- fluorinated monoclinic HfO2(001) surface with 7.6 bridging F atoms per nm², F atom (in F5Mo; bonded to Mo; F-Mo 1.81 Å; one of 3 alike) of reacted MoF6 (split into F5Mo (on Hf and O) and F (on Hf)), 0.95 nm⁻² coverage: r2SCAN on r2SCAN+rVV10 geometries (remark: one of several forms of this termination; the surface is metastable, as it has a lower form; other products may be lower; less sure, as electrons probably drifted into a level that the hole pulls down) Bader charge of F (with the core hole, counting its charge) 0.06 e, adsorbate's gain of Bader electrons with the core hole (which overstates the charge transfer) 0.31
- bare anatase TiO2(101), F atom (in C4F6; bonded to C; F-C 1.34 Å; one of 3 alike) of reacted hexafluorobutadiene (rearranged), coverage 0.86 per nm²: r2SCAN on r2SCAN+rVV10 geometries (remark: other products may be lower) Bader charge of F (ground state) -0.66 e, Bader charge of F (with the core hole, counting its charge) 0.07 e, adsorbate's gain of Bader electrons with the core hole (which overstates the charge transfer) 0.05, range of the initial-state F 1s shifts over the like atoms (highest less lowest) 0.23 eV
- bare Si0.5Ge0.5(100), with buckled dimers (p(2×2)), F atom (bonded to Si of the surface; F-surface Si 1.61 Å) of reacted ClF3 (split into Cl (on Ge) and 3 × F (on Si)), coverage 0.82 per nm²: r2SCAN on r2SCAN+rVV10 geometries (remark: one random arrangement of the alloy; other products may be lower) Bader charge of F (ground state) -0.86 e, Bader charge of F (with the core hole, counting its charge) -0.06 e, adsorbate's gain of Bader electrons with the core hole (which overstates the charge transfer) 0.16
- bare (010)-oriented β-Ga2O3 surface, F atom (in C4F5; bonded to C; F-C 1.30 Å) of reacted hexafluorobutadiene (split into F (on Ga) and C4F5 (on Ga and O)), 0.73 nm⁻² coverage: r2SCAN on r2SCAN+rVV10 geometries (remark: the surface is metastable, as it has a lower form; other products may be lower) Bader charge of F (ground state) -0.63 e, Bader charge of F (with the core hole, counting its charge) 0.06 e, adsorbate's gain of Bader electrons with the core hole (which overstates the charge transfer) 0.40
- clean Ge(100)-p(2×2) with buckled dimers, F atom (bonded to C; one of 6 alike) of intact adsorbed hexafluoroacetylacetone (enol), 0.78 nm⁻² coverage: r2SCAN on r2SCAN+rVV10 geometries Bader charge of F (ground state) -0.68 e, Bader charge of F (with the core hole, counting its charge) 0.05 e, adsorbate's gain of Bader electrons with the core hole (which overstates the charge transfer) 0.16, range of the initial-state F 1s shifts over the like atoms (highest less lowest) 0.26 eV
- F/Si(100)-(2×1) (1 ML, one F per dimer atom), surface F atom (bonded to Hf of the adsorbate; 0.7 Å above the adsorbate-free surface's top heavy atom) beside reacted HfCp(NMe2)3 (split into C9H17FHfN2 (with F from the slab, with no bond to the surface) and C2H6N (on Si)), 0.85 nm⁻² coverage: r2SCAN on r2SCAN+rVV10 geometries (remark: other products may be lower) Bader charge of F (ground state) -0.76 e, Bader charge of F (with the core hole, counting its charge) -0.01 e
- fluorinated wurtzite ZnO(10-10), with 11.9 F per nm², F atom (in F6W; bonded to W, and to 2 Zn of the surface) of reacted WF6 (split into F5W (on O and Zn) and F (on Zn)), coverage 0.75 per nm²: r2SCAN on r2SCAN+rVV10 geometries (remark: the surface is metastable, as it has a lower form; other products may be lower) Bader charge of F (ground state) -0.76 e, Bader charge of F (with the core hole, counting its charge) -0.05 e, adsorbate's gain of Bader electrons with the core hole (which overstates the charge transfer) 0.22
- ordered Hf0.5Zr0.5O2 (space group Pc), complex formed by substitutional La on the Zr site and substitutional F on the O site (La_{Zr}–F_{O}), polar orthorhombic phase, Hf and Zr in alternate (001) planes, charge 0, on the O site with 2 Zr at 2.04 to 2.16 Å and 1 Hf at 2.13 Å, atom: F with 1 Hf at 2.11 Å, 1 Zr at 2.21 Å, 1 La at 2.27 Å and 4 O at 2.33 to 2.70 Å, part of the defect: r²SCAN Bader charge of F (ground state) -0.80 e